| crystal | symmetry | method | remark | binding energy of the lowest-lying singlet exciton with one-shot GW energies [eV] |
|---|---|---|---|---|
| CsDyCdSe3 | Cmcm, orthorhombic | the Wannier-Mott model (on r2SCAN's masses and permittivity) | by the Wannier-Mott model | 0.101 |